First-principles data

Task: estimate the LDA result for L12 TiIr3 (space group Pm-3m) (+1% biaxial strain in the (001) plane).
Answer: minimum optical phonon frequency ω_min at the Γ point (imaginary modes negative) 130.7 cm^-1

Task: estimate the HSE06 result for Al3B2P3As2 (space group R3m).
Answer: minimum optical phonon frequency ω_min at the Γ point (imaginary modes negative) 69.53 cm^-1

Q: What does PET-MAD-S 1.6 (machine-learned potential) give for trigonal In5AlSb4As2 (space group No. 156)?
A: The minimum optical phonon frequency ω_min at the Γ point (imaginary modes negative) is 23.46 cm^-1.

Q: What does r2SCAN+D3(BJ) give for trigonal TaMoS3Te (space group No. 156) (biaxial ε∥ = +2%, (0001) plane)?
A: The minimum optical phonon frequency ω_min at the Γ point (imaginary modes negative) is 24.39 cm^-1.

Task: estimate the HSE06 result for monoclinic InAl3AsSb3 (space group No. 8) (at a pressure of 3 GPa).
Answer: minimum optical phonon frequency ω_min at the Γ point (imaginary modes negative) 38.41 cm^-1

Task: estimate the PET-OMat-S (machine-learned potential) result for trigonal RbNaZn2As2 (space group No. 164).
Answer: minimum optical phonon frequency ω_min at the Γ point (imaginary modes negative) 44.56 cm^-1, orientation-averaged phonon thermal conductivity at 300 K 1.792 W/(m·K), lattice thermal conductivity perpendicular to the c axis at 300 K 2.430 W/(m·K), κL along the c axis at 300 K 0.517 W/(m·K) and directionally averaged lattice thermal conductivity at 300 K without isotope scattering 1.808 W/(m·K)

Task: estimate the rVV10 result for trigonal HfTi2S6 (space group No. 162) (biaxial ε∥ = -1.5%, (0001) plane).
Answer: minimum optical phonon frequency ω_min at the Γ point (imaginary modes negative) 60.70 cm^-1

Q: What does LDA give for hexagonal CaZnSn (space group No. 186) (at a pressure of 0.5 GPa)?
A: The minimum optical phonon frequency ω_min at the Γ point (imaginary modes negative) is 93.26 cm^-1.

Task: estimate the PET-OMat-S (machine-learned potential) result for rhombohedral BeZn4SSe4 (space group No. 160).
Answer: minimum optical phonon frequency ω_min at the Γ point (imaginary modes negative) 40.93 cm^-1

Task: estimate the r²SCAN result for trigonal CsTiO6Br (space group No. 149).
Answer: minimum optical phonon frequency ω_min at the Γ point (imaginary modes negative) 57.04 cm^-1, average high-frequency dielectric constant 3.681 and orientationally averaged refractive index in the long-wavelength limit 1.919

Task: estimate the PET-MAD-S 1.6+D3(BJ) (machine-learned potential) result for NaLiS (space group F-43m).
Answer: minimum optical phonon frequency ω_min at the Γ point (imaginary modes negative) 255.0 cm^-1

Q: What does PBEsol give for hexagonal Cr2AlB (space group No. 194) (uniaxially strained by +1.6% along [11-20])?
A: The minimum optical phonon frequency ω_min at the Γ point (imaginary modes negative) is 115.0 cm^-1.

Task: estimate the PBEsol result for rhombohedral Al5As3P2 (space group No. 160).
Answer: minimum optical phonon frequency ω_min at the Γ point (imaginary modes negative) 53.39 cm^-1

Task: estimate the PBEsol result for 2H-barium nickelate.
Answer: minimum optical phonon frequency ω_min at the Γ point (imaginary modes negative) 30.84 cm^-1

Task: estimate the HSE06 result for tetragonal CaPd3B (space group No. 99).
Answer: minimum optical phonon frequency ω_min at the Γ point (imaginary modes negative) 105.5 cm^-1

Q: What does PBEsol give for rhombohedral Ba4SSe3 (space group No. 166)?
A: The minimum optical phonon frequency ω_min at the Γ point (imaginary modes negative) is 49.94 cm^-1, the average high-frequency dielectric constant is 5.378, the orientation-averaged phonon thermal conductivity at 300 K is 4.627 W/(m·K), the lattice thermal conductivity perpendicular to the c axis at 300 K is 4.625 W/(m·K), the κL along the c axis at 300 K is 4.633 W/(m·K) and the directionally averaged lattice thermal conductivity at 300 K without isotope scattering is 4.685 W/(m·K).